Task: estimate the ωB97M-V/SMD//B3LYP-D4 result for the second transition state in the aqueous cleavage of the Ge-O bond of GeH3-OH by OH⁻ (3 further explicit waters, etchant at 1 mol/L, associative path; at this point: Ge-O breaks and H transfer).
Answer: Wiberg bond order between the central Ge and the leaving O 0.24, IAO charge on the central Ge atom 0.79 e and q_IAO(leaving O) -0.85 e

Q: What does ωB97M-V/SMD//B3LYP-D4 give for the second transition state in the aqueous cleavage of the Ge-O bond of Ge(OH)3-OSiH3 (a cluster model of SiGe's oxide) by water (2 further explicit waters, in pure water, associative path; at this point: 2 H transfers)?
A: The Wiberg bond order between the central Ge and the leaving O is 0.56, the IAO charge on the central Ge atom is 1.72 e and the q_IAO(leaving O) is -1.02 e.

Q: What does ωB97M-V/SMD//B3LYP-D4 give for the third intermediate in the aqueous cleavage of the Ge-O bond of GeF3-OSi(OH)3 (a cluster model of a silicate of Ge) by HCl (3 further explicit waters, etchant at 1 mol/L, its parts already together, associative path; at this point: adduct)?
A: The Wiberg bond order between the central Ge and the leaving O is 0.38, the IAO charge on the central Ge atom is 1.69 e, the q_IAO(leaving O) is -0.84 e and the Ge-Cl WBO (newly formed bond) is 0.74.

Q: What does ωB97M-V/SMD//B3LYP-D4 give for the third intermediate in the aqueous cleavage of the Ge-O bond of Ge(OH)F2-OSiH3 (a cluster model of SiGe's oxide) by water (3 further explicit waters, in pure water, associative path; at this point: adduct)?
A: The Wiberg bond order between the central Ge and the leaving O is 0.54, the IAO charge on the central Ge atom is 1.76 e and the q_IAO(leaving O) is -0.95 e.

Task: estimate the ωB97M-V/SMD//B3LYP-D4 result for the second intermediate in the aqueous cleavage of the Ge-O bond of Ge(OH)3-OSiH3 (a cluster model of SiGe's oxide) by HF (4 further explicit waters, etchant at 1 mol/L, associative path; at this point: adduct).
Answer: Wiberg bond order between the central Ge and the leaving O 0.39, IAO charge on the central Ge atom 1.77 e, q_IAO(leaving O) -0.85 e and Ge-F WBO (newly formed bond) 0.52